Calculated properties

According to PBE0-D3(BJ), the gas-phase reaction Mo(OMe)5 → Mo(OMe)4 + OMe has a Mo-O bond distance to the departing ligand in the reactant complex of 1.929 Å, a total Wiberg-Mayer bond index to the leaving ligand of 0.79, a k_rel (relaxed force constant) of the bond undergoing dissociation of 302 N/m, a sum of Bader atomic charges over the leaving ligand in the reactant of -0.55 e and an electronic bond dissociation energy without fragment relaxation of 379 kJ/mol.
At the PBE0-D3(BJ) level, the gas-phase reaction MoCl5(OH) → MoCl5 + OH shows a Mo-O bond distance to the departing ligand in the reactant complex of 1.834 Å, a total Wiberg-Mayer bond index to the leaving ligand of 1.10, a k_rel (relaxed force constant) of the bond undergoing dissociation of 357 N/m, a sum of Bader atomic charges over the leaving ligand in the reactant of -0.36 e and an electronic bond dissociation energy without fragment relaxation of 309 kJ/mol.